1. bare α-Al2O3(0001), surface Al atom (bonded to 3 O, and to C of the adsorbate; 0.4 Å above the adsorbate-free surface's top heavy atom) beside intact adsorbed GaEt3, coverage 0.73 per nm²: r2SCAN on r2SCAN+rVV10 geometries (remark: at best metastable, as a reacted form is lower) ground-state Bader charge of Al 2.45 e, Q_Bader of Al (final state, incl. core-hole charge) 2.84 e